Computed values

orthorhombic SiGe (010) surface in Imm2, 17.8 Å layer with hydrogen surface passivation | DFT (PBE) | E_vac − E_VBM: 4.5 eV
trigonal InGa3Al2Sb6 in P3m1, Cd replacing Ga (site 3 of 3), 1-in-9 replacement | DFT (PBEsol) | a: 4.393 angstrom | unit-cell edge length c: 21.52 angstrom | doped-site bond distance d_avg, averaged over the 4 nearest neighbours: 2.755 angstrom | relative change in volume per atom: 0.356 %
Li2AgPb, (110)-cut slab, thickness ≈ 9 Å, Sb substituted for the outermost Pb | DFT-LDA (remark: doubtful) | work function: 4.1 eV
monoclinic LaLu5ScAlO12 in Cm | MACE-MPA-0+D3(BJ) (machine-learned potential) | polycrystalline shear modulus in the Voigt-Reuss-Hill approximation: 51.74 GPa | Young's modulus E in the Hill approximation: 138.0 GPa | Γ-point frequency of the computational cell's topmost phonon branch: 697.4 cm-1 | ν_VRH: 0.334 | longitudinal sound speed in the polycrystalline material: 5.045 km/s | speed of sound (shear waves, polycrystal): 2.521 km/s
Ni3Sn2Sb2 in C2/m, (001) surface, 10.1 Å film | r2SCAN meta-GGA | near-Fermi-level density of states (DOS, window half-width ≈ 0.2 eV): 0.497 states/eV per atom
monoclinic Nb2Se3 (010) surface in P21/m, film 5.2 angstroms in thickness | DFT (PBE) | E_vac − E_VBM: 4.7 eV
rhombohedral Zr2Pt2GeSi (11-20) surface in R3m, film 6.5 angstroms in thickness | DFT (PBE) | average nearest-neighbor distance: 2.574 angstrom | extent of the slab's atomic coordinates along the surface normal: 4.557 angstrom | minimum atomic pair distance r_min: 2.470 angstrom
InN (10-10) surface, film 9.2 angstroms in thickness | PBE+D3 | computed bandgap energy: 0.5 eV [observed: bulk InN (P63mc): band gap 0.7 eV (approximate)]